At the GGA-PBEsol level, the (001) surface of rock-salt NaCl (Fm-3m) (11.2 Å film) shows an electron affinity (EA) of 1.67 eV. When NaCl (Fm-3m) is measured, the electron affinity is 0.5 eV (single crystal, from Ag vacuum threshold minus Ag contact barrier, internal photoemission threshold).
According to HISS, a slab model of the (001) surface of TlCO2H (~9 Å thick, outermost O replaced by Se) has an electron affinity (EA) of 3.38 eV.